First-principles data

r2SCAN meta-GGA predicts that Mg$_{\mathrm{Zn}}$ in zinc-blende ZnS in #216 (1 out of 16) has a lattice constant a of 5.406 Å, a mean dopant–neighbour distance over the 4 closest atoms of 2.421 Å and a per-atom volume change ΔV/V$_{0}$ of 0.958 %.